1. Cl-decorated O vacancy near the interface of amorphous Al₂O₃ on amorphous SiO₂, 0.6 Å into the amorphous Al2O3 from interface 1: HSE06 (remark: one site in one model; its depth differs with its charge; this method missed its lab check) isotropic Si-29 hyperfine coupling of the atom with the most spin (charge state 0) -316.9 MHz
2. silicon vacancy (V_Si) in the vicinity of the Si(001)-Al₂O₃ interface, 4.6 Å into the Si from interface 2, the lower (001) face of Si against Al2O3, at a site bonded to 4 Si: HSE06 (remark: one site in one model; this method missed its lab check) isotropic Si-29 hyperfine coupling of the atom with the most spin (charge state -1) -349.9 MHz
3. interstitial O near the interfaces of ZrO₂ over SiO₂ on Si(001), 0.9 Å into the amorphous SiO2 from interface 1, the upper (001) face of Si against SiO2, bonded to 2 Si at charge +1, bonded to 2 Si at charge -2: HSE06 (remark: one site in one model; its rebonding leaves an atom further out short of a bond; the defect moves or rebonds away from this site; this method missed its lab check) isotropic Si-29 hyperfine coupling of the atom with the most spin (charge state -1) -266.6 MHz
4. interstitial Si near the interface of SiO2 on Si(001) (model 3), 2.3 Å into the amorphous SiO2 from interface 1, bonded to 2 O + 2 Si at charge +2, bonded to 3 Si at charge -2: HSE06 (remark: one site in one model; its depth differs with its charge; this method missed its lab check) isotropic Si-29 hyperfine coupling of the atom with the most spin (charge state -1) -56.3 MHz
5. an N vacancy near the interface of Si3N4 on GaN(1-100), 3.5 Å into the amorphous Si3N4 from interface 2, at a site bonded to 3 Si: HSE06 (remark: one site in one model; this method missed its lab check) isotropic Si-29 hyperfine coupling of the atom with the most spin (charge state 0) -766.9 MHz
6. (V_O + N) complex near the interface of a HfO₂/SiO₂ stack on a Si(001) substrate, 0.1 Å into the amorphous SiO2 from interface 1, the upper (001) face of Si against SiO2: HSE06 (remark: one site in one model; this method missed its lab check) isotropic Si-29 hyperfine coupling of the atom with the most spin (charge state 0) -427.2 MHz
7. interstitially incorporated H close to where the Al₂O₃ film meets the 4H-SiC(0001) substrate, 2.5 Å into the 4H-SiC from interface 2, the C face, (000-1), of 4H-SiC against Al2O3, bonded to 1 C + 1 Si at charge +1, bonded to 1 C at charge -1: HSE06 (remark: one site in one model; this method missed its lab check) isotropic Si-29 hyperfine coupling of the atom with the most spin (charge state 0) -283.9 MHz
8. N vacancy near the interface of SiO2 on Si3N4 (model 2), 4.9 Å into the amorphous Si3N4 from interface 2, at a site bonded to 3 Si: HSE06 (remark: one site in one model; the carrier is trapped on other atoms nearby; its rebonding leaves an atom further out short of a bond; this method missed its lab check) isotropic Si-29 hyperfine coupling of the atom with the most spin (charge state +2) -750.0 MHz